Q: What does r2SCAN give for Cr2Hf2C3 (R3m) (remark: doubtful)?
A: The formation energy is -0.46 eV/atom.

Task: estimate the OFR2 result for Sn<sub>2</sub>Si<sub>6</sub>C<sub>7</sub>Ge (#8).
Answer: density of states within about 0.4 eV of the Fermi level 0.069 states/eV per atom

Task: estimate the r2SCAN+rVV10+SOC result for a neutral zirconium monovacancy (12-fold site) in Ni<sub>4</sub>Zr<sub>3</sub>Si<sub>4</sub> (#71) (33-atom cell).
Answer: density of states within about 0.4 eV of the Fermi level 0.486 states/eV per atom

Task: estimate the r2SCAN result for a neutral zinc monovacancy (next to 3 Se and 1 Te) in Zn<sub>2</sub>Cd<sub>4</sub>Se<sub>5</sub>Te (#8) (36-atom cell).
Answer: mean outward shift of the defect site's first shell of neighbours -0.061 Å and largest shift of a host atom 0.133 Å

Task: estimate the AM05 result for a phosphorus-for-sulfur substitution (site 4 of 7) in Zn<sub>3</sub>Cd<sub>4</sub>S<sub>7</sub> (#44) (1 in 14) (remark: doubtful: it includes the strain energy of another functional's geometry).
Answer: substitution energy 2.36 eV

Q: What does HSE06+D3 give for a nanosheet of ZnSn<sub>2</sub>O<sub>3</sub> (#59) (2 layers)?
A: The calculated band gap is 2.19 eV.

Q: What does PBEsol give for a lithium-for-magnesium substitution in InScMgCa (#216) (1 in 8)?
A: The density of states within about 0.4 eV of the Fermi level is 0.682 states/eV per atom.

Task: estimate the r2SCAN+SOC result for Tl substituting for Al (next to 10 Al and 2 Si) in Al8Si (I4/mmm) (1 in 64).
Answer: density of states within about 0.4 eV of the Fermi level 0.379 states/eV per atom

Q: What does PBEsol give for a neutral lithium-on-titanium antisite defect in TiLiNO (#59) (32-atom cell)?
A: The mean outward shift of the defect site's first shell of neighbours is 0.094 Å and the largest shift of a host atom is 0.132 Å.

Task: estimate the HSE06 result for MgTiN2 (R-3m).
Answer: calculated band gap 1.31 eV

Task: estimate the HSE06 result for the (11-20) face of Ni<sub>3</sub>CoFe<sub>2</sub> (#164) (6.2 Å film) (remark: doubtful: the cells may be in different spin or electronic states, so their differences needn't come from the stated change).
Answer: net magnetic moment 1.77 μB/atom

Task: estimate the HISS result for the (001) surface of HfFe4Ge6 (I-42m) (8.6 Å film).
Answer: calculated band gap 0.63 eV